{"formula": "low-cristobalite SiO2 (101) facet carrying trimethylsilyloxy groups at 2.4/nm² and OH at 2.4/nm²", "case": "N atom (in a molecule with no bond to the surface; bonded to 2 C and W; one of 2 alike) of intact adsorbed W(NtBu)2(NMe2)2, coverage 0.61 × 10¹⁴ cm⁻²", "xc": "HSE06 ΔSCF on r²SCAN+rVV10 geometries", "remark": "not checked against measurements; one of several forms of this termination", "N 1s core-level shift relative to N bonded to 2 C and W in gas-phase W(NtBu)2(NMe2)2 [eV]": -0.89}
{"formula": "bare Cu(111) slab", "case": "N atom (bonded to H and 2 C, and to Cu of the surface) of intact adsorbed HNEt2, coverage 1.14 × 10¹⁴ cm⁻²", "xc": "r²SCAN ΔSCF on r²SCAN+rVV10 geometries", "remark": "not checked against measurements", "core-level N 1s binding-energy shift (relative to N bonded to H and 2 C in gaseous HNEt2, after adding the adsorbate-free surface's work function) [eV]": -0.05, "initial-state part of the N 1s shift (relative to N bonded to H and 2 C in gaseous HNEt2, after adding the adsorbate-free surface's work function) [eV]": 2.66, "final-state (screening) part of the N 1s shift (relative to N bonded to H and 2 C in gaseous HNEt2, after adding the adsorbate-free surface's work function) [eV]": -2.71}
{"formula": "cubic Y2O3", "case": "(Si_{Y} + N_{O}) complex, charge 0, on the Y site with 6 O at 2.25 to 2.33 Å, atom: N with 1 Si at 1.74 Å and 3 Y at 2.43 to 2.48 Å, part of the defect", "xc": "PBEsol ΔSCF on r²SCAN geometries", "remark": "such values missed their lab check", "N 1s XPS chemical shift vs. N on the O site (q = -1) [eV]": 1.05}
{"formula": "β-Si3N4(0001) (6.0 OH/nm², 6.0 NH/nm²)", "case": "N atom (in C12H33N4Zr; bonded to H, 2 C and Zr; donating an H bond to O) of reacted Zr(NEtMe)4 (turned into C12H33N4Zr (with H from the slab, on O)), coverage 0.67 × 10¹⁴ cm⁻²", "xc": "r²SCAN ΔSCF on r²SCAN+rVV10 geometries", "remark": "not checked against measurements; the surface is metastable, as it has a lower form; other products may be lower", "N 1s core-level shift (CLS) referenced to N bonded to 2 C and Zr in a free Zr(NMeEt)4 molecule [eV]": 2.81, "initial-state part of the N 1s shift (relative to N bonded to 2 C and Zr in gaseous Zr(NEtMe)4) [eV]": 3.00, "final-state (screening) part of the N 1s shift (relative to N bonded to 2 C and Zr in gaseous Zr(NEtMe)4) [eV]": -0.19}
{"formula": "Ru(0001)-(1×1)-H with H in all fcc hollows", "case": "N atom (in a molecule with no bond to the surface; bonded to 2 C and Si; one of 2 alike) of intact adsorbed SiMe2(NMe2)2, coverage 0.99 × 10¹⁴ cm⁻²", "xc": "r²SCAN ΔSCF on r²SCAN+rVV10 geometries", "remark": "not checked against measurements; at best metastable, as a reacted form is lower; the hole is probably overscreened in this small cell", "EB(N 1s) + Φ(adsorbate-free surface) − EB(N 1s, N bonded to 2 C and Si in SiMe2(NMe2)2 gas) [eV]": -0.53, "final-state (screening) part of the N 1s shift (relative to N bonded to 2 C and Si in gaseous SiMe2(NMe2)2, after adding the adsorbate-free surface's work function) [eV]": -1.74}
{"formula": "TiN(111) slab capped by a complete layer of NH in place of the next N plane", "case": "N atom (in C7H13N2Ti; bonded to 2 H and Ti; accepting an H bond from N, donating an H bond to N) of the adsorbed product of the step N-Ti(C5H5)(NMe2)2* + NH3 → N-Ti(C5H5)(NH2)(NMe2)* + HNMe2 (earlier: TiCp(NMe2)3 binds at N-H and loses NMe2 as HNMe2), coverage 1.08 × 10¹⁴ cm⁻²", "xc": "r²SCAN ΔSCF on r²SCAN+rVV10 geometries", "remark": "not checked against measurements; an idealized termination; the product may have lower forms; the hole is probably overscreened in this small cell", "XPS chemical shift of N 1s vs. N bonded to 3 H in NH3(g) (adsorbate-free surface work function added) [eV]": -4.90, "final-state (FS) term of the N 1s CLS (ref. N bound to 3 H in NH3 gas, adsorbate-free surface WF added) [eV]": -4.02}
{"formula": "bare Si0.5Ge0.5(100) slab with surface dimers buckled in a p(2 × 2) pattern", "case": "N atom (bonded to 3 H, and to Si of the surface) of intact adsorbed NH3, coverage 0.82 × 10¹⁴ cm⁻²", "xc": "r²SCAN ΔSCF on r²SCAN+rVV10 geometries", "remark": "not checked against measurements; one random arrangement of the alloy", "N 1s BE shift from N with 3 bonded H neighbors in NH3 vapor [eV]": 1.23, "initial-state term of ΔEB(N 1s) relative to N attached to 3 H in NH3 gas [eV]": 4.19, "final-state effect on the N 1s core-electron binding energy shift from N bonded to 3 H in gaseous NH3 [eV]": -2.96}
{"formula": "bare RuAl(110)", "case": "N atom (bonded to 2 C and Hf, and to Ru of the surface; one of 2 alike) of intact adsorbed HfCp(NMe2)3, coverage 1.00 per nm²", "xc": "RPBE ΔSCF on r²SCAN+rVV10 geometries", "remark": "not checked against measurements; partly dissociated, with a bond stretched by over 18%; at best metastable, as a reacted form is lower", "core-level N 1s binding-energy shift (relative to N bonded to 2 C and Hf in gaseous HfCp(NMe2)3, a mean over 3 such atoms, after adding the adsorbate-free surface's work function) [eV]": 0.33}
{"formula": "clean m-HfO2(-111)", "case": "N atom (in C8H24N4Ta; bonded to 2 C and Ta, and to Hf of the surface; one of 2 alike) of the adsorbed product of the step Ta(NMe2)5 → Ta(NMe2)4* + NMe2*, coverage 0.76 × 10¹⁴ cm⁻²", "xc": "PBEsol ΔSCF on r²SCAN+rVV10 geometries", "remark": "not checked against measurements; the product may have lower forms", "N 1s core-level shift referenced to N with 2 C neighbours and one Ta neighbour in Ta(NMe2)5 vapour, averaged over 5 such atoms [eV]": 0.57}
{"formula": "pristine AlN(10-10)", "case": "N atom (bonded to 2 C and Si, and to Al of the surface) of intact adsorbed SiH3(NMe2), coverage 1.08 × 10¹⁴ cm⁻²", "xc": "HSE06 ΔSCF on r²SCAN+rVV10 geometries", "remark": "not checked against measurements; at best metastable, as a reacted form is lower", "core-level N 1s binding-energy shift (relative to N bonded to 2 C and Si in gaseous SiH3(NMe2)) [eV]": -0.40}
{"formula": "wurtzite GaN", "sg": "P63mc", "case": "interstitial Be, charge +2, atom: N with 1 Be at 1.68 Å and 4 Ga at 2.03 to 2.10 Å, 1.7 Å from the defect", "xc": "HSE06 ΔSCF on r²SCAN geometries", "remark": "such values missed their lab check", "N 1s core-level shift relative to the perfect crystal [eV]": 1.44}
{"formula": "h-BN", "sg": "P63/mmc", "case": "(O_{N} + B_{N}) complex, at the measured lattice, charge +1, atom: N with 3 B at 1.41 to 1.47 Å, 2.5 Å from the defect", "xc": "PBEsol ΔSCF on r²SCAN geometries", "remark": "such values missed their lab check", "N 1s core-level shift relative to the perfect crystal [eV]": 1.31}
{"formula": "coherent epitaxial film of Al0.25Ga0.75N on the (0001) surface of GaN", "case": "N atom (bonded to 4 Ga at 1.92 to 1.97 Å; 3.2 Å from the defect's centre; 3.5 Å into the GaN from the interface at the N face (000-1) of GaN) at an N vacancy (charge -1; 3.6 Å into the GaN from the interface at the N face (000-1) of GaN) in a stack", "xc": "r²SCAN ΔSCF on HSE06 geometries", "remark": "atoms' shifts narrowly missed their lab check; one small model of the interface; the alloy is an ordered stand-in", "ΔEB(N 1s) with respect to the mean EB inside the GaN without the defect [eV]": -0.62}
{"formula": "SiO2 on GaN(1-100)", "case": "N atom (bonded to 4 Ga at 1.88 to 2.01 Å; 3.3 Å from the defect's centre; 3.4 Å into the GaN from the interface) at an N vacancy (charge +3; 4.4 Å into the GaN from the interface) in a stack", "xc": "r²SCAN ΔSCF on HSE06 geometries", "remark": "atoms' shifts narrowly missed their lab check; one small model of the interface", "ΔEB(N 1s) with respect to the mean EB inside the GaN without the defect [eV]": 1.51}
{"formula": "Si3N4 on the polar faces of GaN", "case": "N atom (bonded to 2 Si at 1.73 to 1.75 Å and 1 Ga at 1.94 Å; 0.0 Å from the defect's centre; 1.2 Å into the amorphous Si3N4 from the interface at the Ga face (0001) of GaN) at an N dangling bond (backed by two Si and one Ga) (charge -1; 1.2 Å into the amorphous Si3N4 from the interface at the Ga face (0001) of GaN) in a stack", "xc": "PBEsol ΔSCF on HSE06 geometries", "remark": "atoms' shifts narrowly missed their lab check; one small model of the interface", "N 1s BE shift vs. the same atom without the defect [eV]": -2.32, "N 1s binding-energy shift excluding final-state screening, vs. the same atom with no defect [eV]": -2.09, "screening part of the defect-induced N 1s core-level shift (same atom, with vs. without the defect) [eV]": -0.23}
{"formula": "Si4O5N2/Si(001) stack", "case": "N atom (bonded to 3 Si at 1.70 to 1.72 Å; 4.7 Å from the defect's centre; 3.7 Å into the amorphous Si4O5N2 from the other interface) at interstitial H (charge -1; 4.2 Å into the amorphous Si4O5N2 from the interface) in a stack", "xc": "r²SCAN ΔSCF on HSE06 geometries", "remark": "atoms' shifts narrowly missed their lab check; one small model of the interface", "ΔBE(N 1s) vs. the interior mean of defect-free amorphous Si4O5N2 [eV]": -0.32}
{"formula": "InGaZnO4 (amorphous, 6.9 surface OH per nm²)", "case": "N atom (in C6H18N3Ta; bonded to 2 C and Ta; N-C 1.46 Å, N-Ta 1.94 Å) of the adsorbed product of the step O-H* + O-Ta(NMe2)4* → (O)2Ta(NMe2)3* + HNMe2 (earlier: Ta(NMe2)5 binds at O-H and loses NMe2 as HNMe2), coverage 0.86 × 10¹⁴ cm⁻²", "xc": "HSE06 ΔSCF on r²SCAN+rVV10 geometries", "remark": "not checked against measurements; one small patch, and a learned potential made the glass; the surface is metastable, as it has a lower form; the product may have lower forms", "N 1s core-level shift referenced to N with 2 C neighbours and one Ta neighbour in Ta(NMe2)5 vapour, averaged over 5 such atoms [eV]": 1.11}
{"formula": "Si(100)-(2×1), with one OH and one H on each dimer, and every OH on the same side of the row", "case": "N atom (in a molecule with no bond to the surface; bonded to H and 2 Si; accepting an H bond from O, donating an H bond to O) of intact adsorbed SiMe3(NHSiMe3), coverage 0.85 per nm²", "xc": "PBEsol ΔSCF on r²SCAN+rVV10 geometries", "remark": "not checked against measurements; the surface is metastable, as it has a lower form", "N 1s binding energy shift referenced to N bonded to H and 2 Si in gaseous SiMe3(NHSiMe3) [eV]": -0.76}
{"formula": "hydroxylated m-ZrO2(-111) at a bridging OH coverage of 4.5 nm⁻²", "case": "N atom (bonded to 2 H and C, and to Zr of the surface; donating an H bond to O) of intact adsorbed BuNH2, coverage 0.75 × 10¹⁴ cm⁻²", "xc": "HSE06 ΔSCF on r²SCAN+rVV10 geometries", "remark": "not checked against measurements; a bond of the surface opens", "core-level N 1s binding-energy shift (relative to N bonded to 2 H and C in gaseous BuNH2) [eV]": -0.62}
{"formula": "clean (0001)-oriented α-Al2O3 surface", "case": "N atom (bonded to C and Ta) of intact adsorbed Ta(NtBu)(NEt2)3, coverage 0.73 × 10¹⁴ cm⁻²", "xc": "HSE06 ΔSCF on r²SCAN+rVV10 geometries", "remark": "not checked against measurements; partly dissociated, with a bond stretched by over 18%", "core-level N 1s binding-energy shift (relative to N bonded to C and Ta in gaseous Ta(NtBu)(NEt2)3) [eV]": 0.71}
{"formula": "polar-oriented Al0.25Ga0.75N with Si3N4 overlayers", "case": "N atom (bonded to 2 Al at 1.83 to 2.02 Å and 2 Ga at 1.90 Å; 4.6 Å from the defect's centre; 1.3 Å into the Al0.25Ga0.75N from the interface at the N face (000-1) of Al0.25Ga0.75N) at an N vacancy (charge 0; spin moment 1 μB; 5.8 Å into the Al0.25Ga0.75N from the interface at the N face (000-1) of Al0.25Ga0.75N) in a stack", "xc": "PBEsol ΔSCF on HSE06 geometries", "remark": "atoms' shifts narrowly missed their lab check; one small model of the interface; the mean of any spin-split line", "ΔEB(N 1s) with respect to the mean EB inside the Al0.25Ga0.75N without the defect [eV]": -0.29}
{"formula": "pristine In0.5Ga0.5As(110)", "case": "N atom (bonded to 2 H and N, and to Ga of the surface) of intact adsorbed N2H4, coverage 0.69 × 10¹⁴ cm⁻²", "xc": "HSE06 ΔSCF on r²SCAN+rVV10 geometries", "remark": "not checked against measurements; the alloy is an ordered stand-in", "N 1s core-level shift with respect to N bound to 2 H and another N in gaseous N2H4 [eV]": -0.26}